{"compound": "splitting of adsorbed SiCl3I into adsorbed SiCl3 and one iodine adatom on the silicon-terminated (210) face of TiSi (axis lengths b < c < a)", "method": "RPBE//rev-vdW-DF2", "remark": "not checked against measurements", "reaction energy (each species adsorbed separately) [eV]": -1.09}
{"compound": "clean Ag(111)", "system": "etch step NF3(g) → F (on 3 Ag) + NF2 (near the surface, with no covalent bond to it) (NF3 breaking its N-F bond), 1.15 nm² surface cell", "method": "r2SCAN+rVV10", "remark": "not checked against measurements; the path was followed in a higher electronic state", "reaction energy (from the separated reactants to the product) [eV]": -1.42}